r2SCAN+rVV10 run on K4CuAgSb2 (C2/m) finished: 5s-projected electron count per Sb site in the occupied bands = 1.7, VBM-referenced center of mass of the occupied Sb 5s partial DOS = -8.36 eV, 5p-projected electron count per Sb site in the occupied bands = 4.6, VBM-referenced center of mass of the occupied Sb 5p partial DOS = -1.16 eV
r²SCAN run on La3Cu4P4 (Immm, orthorhombic) finished: 5d-projected electron count per La site in the occupied bands = 2.4, centre of gravity of the occupied La 5d states with respect to the Fermi energy = -2.98 eV, 4f-projected electron count per La site in the occupied bands = 0.2, centre of gravity of the occupied La 4f states with respect to the Fermi energy = -2.51 eV, 3d-projected electron count per Cu site in the occupied bands = 9.7, centre of gravity of the occupied Cu 3d states with respect to the Fermi energy = -3.83 eV
r2SCAN+rVV10 run on FrYS4 (P4/nbm) finished: 4d-projected electron count per Y site in the occupied bands = 1.8, 3p-projected electron count per S site in the occupied bands = 4.5, VBM-referenced center of mass of the occupied S 3p partial DOS = -3.45 eV
r²SCAN run on BaCo2AsP (I4mm) finished: 4p-projected electron count per As site in the occupied bands = 4.1, centre of gravity of the occupied As 4p states with respect to the Fermi energy = -3.95 eV, 3p-projected electron count per P site in the occupied bands = 4.0, centre of gravity of the occupied P 3p states with respect to the Fermi energy = -4.26 eV
r²SCAN run on CsNa2Ge17 (Fd-3m) finished: 5p-projected electron count per Cs site in the occupied bands = 6.0, centre of gravity of the occupied Cs 5p states with respect to the Fermi energy = -10.42 eV, 4s-projected electron count per Ge site in the occupied bands = 1.4, centre of gravity of the occupied Ge 4s states with respect to the Fermi energy = -9.54 eV, 4p-projected electron count per Ge site in the occupied bands = 2.7, centre of gravity of the occupied Ge 4p states with respect to the Fermi energy = -4.31 eV
r²SCAN run on V3PtC (Pm-3m, cubic) finished: 3d-projected electron count per V site in the occupied bands = 3.8, centre of gravity of the occupied V 3d states with respect to the Fermi energy = -2.24 eV, 5d-projected electron count per Pt site in the occupied bands = 8.9, centre of gravity of the occupied Pt 5d states with respect to the Fermi energy = -3.74 eV, 2p-projected electron count per C site in the occupied bands = 3.4, centre of gravity of the occupied C 2p states with respect to the Fermi energy = -4.45 eV
r²SCAN run on Y3Ni6Ge2 (Im-3m, cubic) finished: 4d-projected electron count per Y site in the occupied bands = 2.2, centre of gravity of the occupied Y 4d states with respect to the Fermi energy = -2.44 eV, 3d-projected electron count per Ni site in the occupied bands = 8.9, centre of gravity of the occupied Ni 3d states with respect to the Fermi energy = -2.00 eV, 4s-projected electron count per Ge site in the occupied bands = 1.4, centre of gravity of the occupied Ge 4s states with respect to the Fermi energy = -9.61 eV
r²SCAN run on CaMgAg4Zn2 (R-3m, rhombohedral) finished: 4d-projected electron count per Ag site in the occupied bands = 9.9, centre of gravity of the occupied Ag 4d states with respect to the Fermi energy = -5.28 eV, 3d-projected electron count per Zn site in the occupied bands = 10, centre of gravity of the occupied Zn 3d states with respect to the Fermi energy = -7.52 eV
r²SCAN run on ordered PdSn0.25Si0.75 (Pm, monoclinic) finished: 4d-projected electron count per Pd site in the occupied bands = 9.2, centre of gravity of the occupied Pd 4d states with respect to the Fermi energy = -4.35 eV, 5s-projected electron count per Sn site in the occupied bands = 1.4, centre of gravity of the occupied Sn 5s states with respect to the Fermi energy = -7.98 eV, 5p-projected electron count per Sn site in the occupied bands = 2.6, centre of gravity of the occupied Sn 5p states with respect to the Fermi energy = -4.06 eV
r²SCAN run on Ta6NbRu (I4/mmm, tetragonal) finished: 5d-projected electron count per Ta site in the occupied bands = 4.0, centre of gravity of the occupied Ta 5d states with respect to the Fermi energy = -1.93 eV, 4d-projected electron count per Nb site in the occupied bands = 4.5, centre of gravity of the occupied Nb 4d states with respect to the Fermi energy = -1.81 eV, 4d-projected electron count per Ru site in the occupied bands = 7.2, centre of gravity of the occupied Ru 4d states with respect to the Fermi energy = -2.75 eV
r2SCAN+rVV10 run on γ-S (P2/c) finished: 3p-projected electron count per S site in the occupied bands = 4.1, VBM-referenced center of mass of the occupied S 3p partial DOS = -3.40 eV
r²SCAN run on EuAu2GaAl (P4/nmm, tetragonal) finished: 4s-projected electron count per Ga site in the occupied bands = 1.3, centre of gravity of the occupied Ga 4s states with respect to the Fermi energy = -6.59 eV, 4p-projected electron count per Ga site in the occupied bands = 2.3, centre of gravity of the occupied Ga 4p states with respect to the Fermi energy = -3.05 eV, 3p-projected electron count per Al site in the occupied bands = 2.2, centre of gravity of the occupied Al 3p states with respect to the Fermi energy = -3.24 eV